Calculated properties

## single Cu atom adsorbed on the Al(111) surface at a biaxial tensile strain of 1.5%
transition-state theory on r2SCAN+rVV10 results
remark: not checked against measurements; the prefactor is assumed, and may be tenfold off
kex per path, adatom ↔ surface atom (T = 25 °C): 29000 s⁻¹
kex per path, adatom ↔ surface atom (T = 100 °C): 1.2e+06 s⁻¹
kex per path, adatom ↔ surface atom (T = 250 °C): 8e+07 s⁻¹
kex per path, adatom ↔ surface atom (T = 400 °C): 8.2e+08 s⁻¹